When Pd9AlIn2 [Immm] is calculated with DFT-PBEsol, the V/N is 15.2 Å³/atom. We ran MACE-MPA-0 (machine-learned potential) on Be$_2$Mg$_2$Se$_3$Te [#160] (+2% [1-100] uniaxial strain) and found that its V/N is 23.7 Å³/atom.